Computed values

pair of neutral P and S atoms in vacuum, spin treatment: unrestricted, state: lowest found by scalar-relativistic r2SCAN → ⟨S**2⟩ at r = 1.5 Å 0.76, ⟨S**2⟩ at r = 1.6 Å 0.76, ⟨S**2⟩ at r = 1.8 Å 0.76
unmodified TiN (100) surface, ordered monolayer of the phosphonic acid C8H19O3P (R-PO(OH)2 → RPO3H* + ½ H2, R = octyl), 4.48 molecules/nm², 2 per cell by rev-vdW-DF2 (remark: this kind of calculation missed its lab check; such tilts were far too large) → average inclination of the tails to the substrate normal 38.5 °
Cl adatom defect on a suspended 1T-SnSe₂ monolayer by hybrid DFT (HSE06) (remark: such sites, shapes and spins missed their lab check) → elevation of the chlorine atom above the sheet's outer plane of atoms with charge 0 2.01 angstrom, net atomic charge of Cl from Bader analysis, charge state 0 -0.38 e, M_tot (spin only, q = -1) 0.0 μ_B, nearest-neighbor Cl–Sn distance in charge state -1 2.37 angstrom, elevation of the chlorine atom above the sheet's outer plane of atoms with charge -1 2.91 angstrom, net atomic charge of Cl from Bader analysis, charge state -1 -0.61 e
the gas-phase silylation WF6 + SiH4 → W(SiH3)F5 + HF by r2SCAN-D4//ωB97X-D3(BJ) (remark: not checked against measurements) → ΔH‡(298 K) relative to separated reactants on the singlet surface 205.5 kJ mol⁻¹
4H-silicon carbide [P6₃mc], Al at the C position, 4H, C(h) site, charge state +1, 2 unpaired electrons by r2SCAN + T-matrix (remark: not checked against measurements; the defect's scattering is probably a little low; a weak resonance can come from the cell's size; leaves out scattering by the defect's spin or reorientation) → resonance frequency for phonon scattering 4.9 THz
CN/CoSi₂(111) adlayer system with Si termination, surface cell area 1.12 nm² by r2SCAN+rVV10//rev-vdW-DF2 (remark: not checked against measurements) → adlayer formation energy per adsorbate at 0.9 nm⁻², from CH₄(g), NH₃(g) and H₂(g) 2.70 eV, adlayer formation energy per adsorbate at 3.6 nm⁻², from CH₄(g), NH₃(g) and H₂(g) 2.65 eV, adlayer formation energy per adsorbate at 5.4 nm⁻², from CH₄(g), NH₃(g) and H₂(g) 2.63 eV, adlayer formation energy per adsorbate at 8.1 nm⁻², from CH₄(g), NH₃(g) and H₂(g) 2.66 eV, adlayer formation energy per adsorbate at 9.0 nm⁻², from CH₄(g), NH₃(g) and H₂(g) 2.83 eV
ion-pair production in the gas phase (e + W(CO)₃(PH₃) → PH₃⁺ + W(CO)₃⁻ + e) by PBE0-D3(BJ)//ωB97X-D3(BJ) (remark: not checked against measurements) → thermodynamic energy threshold E_thr at 0 K 9.53 eV
clean molybdenum (110) surface, MoCl5 adsorbed on a full inhibitor layer of methanethiol (bound by MeSH → CH3S* + ½ H2; 7.8 per nm²), less one molecule per cell,, 1.54 nm² supercell by r2SCAN+rVV10 (remark: the adsorbed precursor is ionized, so this holds only at about one per cell) → d_min(Cl_molecule–Mo_surface) 3.43 angstrom, elevation of the precursor's Mo above the highest non-hydrogen atom of the undisturbed layer 2.0 angstrom, Bader net charge of the adsorbate -1.33 e
bond cleavage in SiH₃CH₃* yielding CH₃* and SiH₃* on the Sc/Si-terminated (010) facet of ScSi (axes chosen so that c < a < b) by rev-vdW-DF2 (remark: not checked against measurements; the program warned about an electronic state) → reaction energy relative to isolated adsorbed species, without coadsorbate interactions 0.02 eV
clean GaAs(110) slab, surface Ga atom (bonded to 3 As, and to O of the adsorbate; 0.5 Å below the adsorbate-free surface's top heavy atom) beside intact adsorbed acetic acid, surface coverage 0.74 nm⁻² by r2SCAN ΔSCF on r2SCAN+rVV10 geometries (remark: its lab check passed, but had no case like this; its calibration, in a metal, may not carry over) → Ga 2p3/2 binding energy (referenced to the vacuum level of the adsorbate-free surface, calibrated to one measured line) 1122.01 eV
gaseous WF4(OEt), name: ethoxotetrafluorotungsten by ωB97M-V//ωB97X-D3(BJ) (remark: not checked against measurements) → IP_ad 7.86 eV
OH-covered a-InGaZnO₄ with 6.9 OH nm⁻², reaction O-H* + O-SiH(NMe2)2* → (O)2SiH(NMe2)* + HNMe2 (later ligand exchange; following O-H* + SiH(NMe2)3 → O-SiH(NMe2)2* + HNMe2; the grafted Si is bonded to one O of the surface), 1.16 nm² surface cell by r2SCAN+rVV10 (remark: one patch of a glass that a learned potential made) → ZPE contribution to the activation energy 0.01 eV
wurtzite-type GaN with yttrium substituted on 33.3% of the cation sites, (0001) epitaxial film, -1% biaxial strain, alloy modeled by one Ga₃₂Y₁₆N₄₈ SQS, polarization reversal of 48 formula units along the lowest path found without constraints by DFT (PBEsol) (remark: not checked against measurements) → ΔE_sw (switching barrier) 49.7 meV per formula unit
*CH₃CH₂CHCH₂ → *CH₃CHCHCH₂ + *H over Ir(111) by harmonic transition-state theory on r2SCAN+rVV10//rev-vdW-DF2 (remark: the same calculation in rev-vdW-DF2 missed its lab check on barriers) → log10(k_f/s⁻¹) at 200 °C 10.2, log10(k_f/s⁻¹) at 300 °C 10.6, log10(k_f/s⁻¹) at 400 °C 11.0, log₁₀(k_−1/s⁻¹), reverse step, per site with θ = 1 for each reacting adsorbate, T = 300 °C 4.2, log10 of the fraction of gas-phase collisions with the surface that lead to reaction at 300 °C 0.0
the gas-phase abstraction Pt(MeCp)(CH3)3 + H → Pt(cyclo[C(CH2)CHCHCHCH])(CH3)3 + H2 by PBE0-D3(BJ)//ωB97X-D3(BJ) (remark: the same calculation in ωB97M-V missed its lab check on transition metals' reaction enthalpies) → enthalpy change from reactants to products at 298 K -45.3 kJ mol⁻¹
tetragonal Zr-Ga compound Zr₂Ga [I4/mcm], relaxed using the r2SCAN functional by r2SCAN+SOC + Boltzmann transport with a constant mean free path (remark: the same calculation in r2SCAN missed its lab check) → apparent carrier density 1/(e·abs(⟨R_H⟩)) at 295 K 3.67 ×10²² cm⁻³, μ_H/λ at 295 K (mean free path λ in nm) 1.37 cm²/(V s)
C₄H₅NO₂(aq) ⇌ H⁺(aq) + C₄H₄NO₂⁻(aq), ligand, in any protonation state: succinimidate by ωB97M-V/C-PCM//B3LYP-D4 with no outer waters and a literature proton hydration energy (remark: the same calculation in ωB97M-V/SMD missed its lab check) → −log K_a at 25 °C 13.3
*Al(C₂H₅)F₂ → *AlF₂ + *C₂H₅ on the Al-terminated (100) facet of RuAl by rev-vdW-DF2 → transition-state Al–C bond length for the bond being broken 2.10 angstrom, magnitude of the imaginary vibrational wavenumber at the saddle point, slab kept rigid 9 cm^-1, net QTAIM charge on the adsorbate in the transition state -1.31 e, ZPVE correction to the forward barrier height -0.04 eV
unsupported (011) nanosheet comprising 4 cationic layers of orthorhombic Pca21-ZrO₂, polar axis: c, supercell: 1x2, area: 76 Å², O²⁻ moved from − face to + face: 1 per supercell, face signs: as-cut polarization by r2SCAN+rVV10 (remark: not checked against measurements; the film left that phase as it relaxed, and what it became depends on the search; the k-mesh can miss a band edge) → ionization potential of the positively poled surface 6.58 eV, IP (P⁻ surface) 5.87 eV, P+ surface electron affinity 2.77 eV, depth of the conduction band minimum below the vacuum level of the negative polar face 2.05 eV, computed energy gap (counting any surface states) 3.82 eV
pair of neutral Rb and Pb atoms in vacuum, collision: head-on, energy: CM frame, electronic state: lowest found by scalar-relativistic LDA (remark: not checked against measurements; lacks spin-orbit coupling, which matters here) → distance of closest approach at 1 eV 2.383 angstrom, distance of closest approach at 3 eV 2.181 angstrom, distance of closest approach at 10 eV 1.877 angstrom, distance of closest approach at 30 eV 1.575 angstrom, distance of closest approach at 100 eV 1.249 angstrom
[VO₂(C₃H₂O₄)(H₂O)]⁻ in aqueous solution, distorted trigonal bipyramidal, singlet, ligand bound by 2 carboxyl O; ligand, in any protonation state: malonate by ωB97M-V/SMD//B3LYP-D4 with no outer waters → Wiberg bond order, V–carboxyl O (minimum) 0.43, highest V–O(carboxyl) Wiberg bond order 0.50, minimum V=O Wiberg bond order 1.82, V–O(oxo) Wiberg bond order (max.) 1.83, Wiberg bond index between vanadium and the aqua ligand 0.27
gaseous Cu(hfac)(CO), hfac: hexafluoroacetylacetonato by PBE0-D3(BJ) → central-atom-to-ligand Cu-O distance 1.942 angstrom, central-atom-to-ligand Cu-C distance 1.775 angstrom, intrinsic atomic orbital (IAO) charge of the central Cu atom 0.83 e, central-atom Cu charge from Bader charge analysis 0.80 e
amorphous In-Ga oxide (In:Ga = 1:5), In atom (neighbours O at 2.08, 2.11, 2.15, 2.19 and 2.44 Å; nearest metal Ga at 3.15 Å; 4.59 Å from the defect) at an O vacancy (charge +1; the missing O was bonded to 4 Ga; nearest metals Ga at 1.9 Å, Ga at 2.1 Å, Ga at 2.4 Å, Ga at 2.4 Å and Ga at 3.2 Å) by HSE06 on r2SCAN geometries (remark: not checked against measurements; a learned potential made the glass; this method's Ga and In couplings were 30 to 70% too small in two measured radicals; the isotropic part lacks core polarization; this form is never the stable one in HSE06) → ¹¹⁵In hyperfine tensor average (A_xx + A_yy + A_zz)/3 223 MHz, principal hyperfine parameter A_ii of ¹¹⁵In (smallest in magnitude) 219 MHz, principal ¹¹⁵In hyperfine coupling constant of intermediate magnitude 219 MHz, largest-magnitude eigenvalue of the In-115 hyperfine matrix 232 MHz
CF₃ on OH/H-terminated Si(100)-(2×1), one of each per dimer, with the OH groups all on one side of the dimer row, coverage 0.85 per nm², reacted: split into CF2 (on Si) and F (on Si), 1 C-F bond opened by ωB97M-V//r2SCAN+rVV10 (remark: not checked against measurements; other products may be lower) → reactive chemisorption energy, gas-phase reference (negative = exothermic) -2.42 eV
pair of neutral Y and Cd atoms in vacuum, collision: head-on, energy: CM frame, electronic state: lowest found by scalar-relativistic MP2 (remark: not checked against measurements) → distance of closest approach at 3 eV 2.164 angstrom, distance of closest approach at 10 eV 1.808 angstrom, distance of closest approach at 30 eV 1.495 angstrom, distance of closest approach at 100 eV 1.180 angstrom, distance of closest approach at 300 eV 0.927 angstrom, distance of closest approach at 1000 eV 0.688 angstrom
H_i in a-In-Zn-O (In:Zn = 1:3) by HSE06 (relaxed in HSE06) (remark: a learned potential made the glass; not checked against measurements; in r2SCAN it would probably ionise first at some sites; a larger cell would probably lower r2SCAN's barrier at some sites) → site-to-site standard deviation of the lowest H hopping barrier, metal-to-metal hops, q = -1 0.36 eV
aqueous conversion of [TaCl2(OH)4]⁻ (octahedral, singlet) to [TaOCl2(OH)2(H2O)]⁻ (octahedral, singlet), atom balance closed with H2O(liq) by r2SCAN-D4/SMD//B3LYP-D4 with no outer waters (remark: not checked against measurements) → ΔG°(25 °C) 8.0 kJ mol⁻¹
wurtzite Ga0.75Sc0.25N with La on 4.17% of the cation sites, stress-free, one quasi-random Ga34Sc12La2N48 cell by hybrid DFT (HSE06) (remark: the same calculation in r2SCAN+rVV10 missed its lab check) → ε_∞,⊥ 5.47, ε_∞,∥ 5.55
a free-standing (010) film of 4 cation layers cut from polar orthorhombic (Pca21) HfO2, polar axis c, with 2 × (O replaced by 2 F) on each face per 26 Å² cell by one-shot HSE06 on r2SCAN+rVV10 orbitals and geometries (remark: not checked against measurements) → parent-crystal ΔE vs. bulk monoclinic (P21/c) 71.9 meV per cation
L12 scandium trialuminide, relaxed using the r2SCAN functional by LAK + Boltzmann transport with a constant mean free path (remark: not checked against measurements) → Δρ_⊥/ρ_0 (orbital, averaged over three axes, Bλ = 100 T·nm) 0.44 %, Δρ_⊥/ρ_0 (orbital, averaged over three axes, Bλ = 1000 T·nm) 19 %, ordinary (orbital) longitudinal magnetoresistance averaged over three axes at a field–mean-free-path product of 100 T nm 0.29 %, ordinary (orbital) longitudinal magnetoresistance averaged over three axes at a field–mean-free-path product of 1000 T nm 12 %
Al-N cleavage by aqueous acetic acid in an Al(OH)₂(H₂O)-NHAl(OH)₂(H₂O) cluster representing AlN, with 3 extra explicit water molecules and 1 M etchant, route where the new group first attaches to the metal by ωB97M-V/C-PCM//B3LYP-D4 (remark: this method missed its lab check; the metal has fewer neighbors than in many solids, so may react far more easily than its film; the metal may hold too few waters; ωB97M-V's barriers on metals are below measured ones; forms with a further bridge, which can be much lower, were left out) → effective activation Gibbs energy at 25 °C (maximum rise above the lowest preceding minimum, reactants included) 48.2 kJ mol⁻¹, log10 of the reaction rate per bond in 1/s from the Eyring equation at 25 °C with 1 M etchant 4.4
splitting of SiCl₂N(CH₃)₂* into N(CH₃)₂* and SiCl₂* on the C54-TiSi₂(111) surface with silicon as the outermost layer by RPBE//rev-vdW-DF2 (remark: not checked against measurements) → reaction energy relative to isolated adsorbed species, without coadsorbate interactions 0.41 eV